Simulation summary

| formula | case | method | remark | quadrupole coupling C_Q of ⁶⁷Zn [MHz] |
|---|---|---|---|---|
| a-In–Ga–Zn–O with cation ratio In:Ga:Zn = 2:1:2 | Zn atom (bonded to 4 O; 3.87 Å from the defect) at an O vacancy holding one H (charge -1; as H on metal; the missing O was bonded to 2 Ga and 1 Zn; nearest metals Zn at 1.7 Å, Ga at 1.8 Å, Ga at 2.6 Å, Zn at 2.9 Å and In at 3.2 Å) | LAK on r²SCAN geometries | such values missed their lab check; a learned potential made the glass; it may ionize in a larger cell; metals trap two of the electrons, and in HSE06 such forms are almost never as stable as charge +1; includes a lasting rearrangement of the glass | 15.4 |